DFT results

r2SCAN run on As3 Ga1 In3 Sb1 (space group P1, No. 1), Fe_Ga, 1 in 4 finished: lattice constant a = 4.311 Å, lattice constant b = 7.483 Å, lattice constant c = 7.494 Å, mean distance from the doped site to its 4 nearest neighbours = 2.522 Å, change in volume per atom = -0.464 %
r2SCAN run on Ti4FePd3 (space group P4/mmm), (110) surface, 4.0 Å film (remark: doubtful) finished: surface energy = 1.81 J/m2
r2SCAN run on Mo2 Rh1 V3 (space group P4/mmm, No. 123), neutral Va_V (next to 4 Mo, 4 Rh and 6 V), 24-atom cell finished: density of states within about 0.4 eV of the Fermi level = 0.813 states/eV per atom
HSE06 run on Pb1 S2 (space group Pa-3, No. 205), (110) face, 9.7 Å film finished: mean distance to the nearest neighbour = 2.282 Å, distance between the film's outermost nuclei = 8.719 Å, shortest distance between two atoms = 2.063 Å
SOGGA run on Ir8 V1, (110)-oriented slab, about 11 Å thick ({100} on the underlying cubic axes), with Co for the outermost Ir finished: net moment = 0.51 μB/atom
r2SCAN run on Al2 Co2 Lu1 Ni2 Y1 Zr2 (space group Pmm2, No. 25) finished: energy of formation = -0.43 eV/atom
r2SCAN run on Ti1 V2, (10-10)-oriented slab, about 13 Å thick, with Zn for the outermost V finished: work function = 4.03 eV
r2SCAN run on Ge2 Mn2 Yb1 (space group I4/mmm, No. 139), (100) face, 3.9 Å film (remark: doubtful: it includes the strain energy of another functional's geometry) finished: surface energy = 1.39 J/m2
r2SCAN run on Co3PdNi3 (space group R3) finished: density of states within about 0.4 eV of the Fermi level = 0.978 states/eV per atom, spin polarisation near the Fermi level = -73.78 %, largest spin moment on one atom = 2.010 μB
PBEsol run on Ag1 In1 Ir1 Mg1 (space group F-43m, No. 216), neutral Ag_Ir, 32-atom cell, from the pure elements (remark: doubtful) finished: defect formation energy = 0.09 eV
PBEsol run on Cu3 In4 Ni5 (space group P3m1, No. 156), Au_Cu (next to 5 In and 9 Ni), 1 in 9 finished: substitution energy = 0.15 eV
HSEsol run on Ru2 Y3 Zn1 (space group P4/mmm, No. 123), (110) face, 9.6 Å film finished: computed band gap = 0.00 eV
HSE06 run on Gd2 O7 Ti2 (space group Fd-3m, No. 227), Hf_Ti, 1 in 8 (remark: doubtful: it includes the strain energy of another functional's geometry) finished: substitution energy = -0.97 eV
PBEsol run on Ag3 Cl4 Cu1 (space group I-42m, No. 121), Mn_Cu, 1 in 4 (remark: doubtful: the moment doesn't fit the electron count, so bands are partly filled on this k-mesh) finished: net spin moment of the cell = 4.815 μB, largest spin moment on one atom = 4.220 μB
HISS run on Mg1 Te1 (space group R-3m, No. 166), Cd_Mg, 1 in 14 finished: computed widest gap near the Fermi level = 3.077 eV, computed gap between filled and empty levels = 3.077 eV; vs experiment: undoped Mg1 Te1 (phase not stated): band gap 3.49 eV
HSE06 run on Br3 Fe1 Tl1 (space group Pnma, No. 62), (001) face, 7.5 Å film finished: mean distance to the nearest neighbour = 2.699 Å, distance between the film's outermost nuclei = 6.122 Å, shortest distance between two atoms = 2.522 Å
MACE-MPA-0 (machine-learned potential) run on Cd6 Hg1 S4 Se3 (space group R3m, No. 160), Zn_Cd (site 4 of 6), 1 in 18 finished: substitution energy = -0.24 eV
HISS+SOC run on Cl6 Cs1 Mg1 Tl1 (space group P312, No. 149) finished: computed band gap = 4.27 eV
r2SCAN run on Au1 Pd8 Zn2 (space group C2/m, No. 12), (001) face, 11.8 Å film finished: mean distance to the nearest neighbour = 2.633 Å, distance between the film's outermost nuclei = 11.22 Å, shortest distance between two atoms = 2.549 Å
PBEsol run on F1 La2 N1 Se1 (space group C2/m, No. 12) finished: lowest optical phonon at the zone centre (negative if imaginary) = 64.23 cm⁻¹
PBEsol run on Pd12 W1 (space group Im-3, No. 204), neutral Vac_Pd, 26-atom cell finished: density of states within about 0.4 eV of the Fermi level = 1.115 states/eV per atom
r2SCAN+D3(BJ) run on C1 Ge1 (space group P2/m, No. 10) finished: lattice constant a = 5.784 Å, lattice constant b = 3.292 Å, lattice constant c = 6.795 Å
PBEsol run on RuCu, (11-20) film, about 8 Å thick, with Ir for the outermost Ru finished: work function = 4.82 eV
LDA run on Ga2 Ni1 Rh4 Y1 (space group P4/mmm, No. 123) finished: density of states within about 0.4 eV of the Fermi level = 0.827 states/eV per atom, spin polarisation near the Fermi level = -24.25 %, largest spin moment on one atom = 0.562 μB
HSE06 run on Bi1 Ca1 Cu1 (space group F-43m, No. 216), (110) face, 7.0 Å film finished: computed smallest direct gap = 0.703 eV
HSE06 run on ordered ScSe0.8S0.2 (space group Immm, No. 71) finished: density of states within about 0.2 eV of the Fermi level = 0.488 states/eV per atom
HSEsol run on Ir1 Sn2 (space group Fm-3m, No. 225), Mg_Sn, 1 in 16 finished: density of states within about 0.4 eV of the Fermi level = 0.386 states/eV per atom
HSE12 run on Ga6AlN7 (space group R3m), Si substituting for N (site 1 of 7), 4.76% Si (remark: doubtful: the k-mesh, or the interpolation on it, may be too coarse) finished: net spin moment of the cell = 0.000 μB, largest spin moment on one atom = 0.000 μB
TASK run on Nb3 Ta4 (space group C2/m, No. 12) finished: computed band gap = 0.00 eV
HSE06 run on Cu2 P2 U1 (space group P-3m1, No. 164), (11-20) face, 7.7 Å film finished: net moment = 0.40 μB/atom
HSE06 run on Fr2 H4 Pt1 (space group I4/mmm, No. 139), neutral Vac_Pt, 28-atom cell finished: computed widest gap near the Fermi level = 1.586 eV, computed gap between filled and empty levels = 1.567 eV
rVV10 run on UNI (space group P4/nmm), sheet, 1 layer (remark: doubtful) finished: work function = 4.46 eV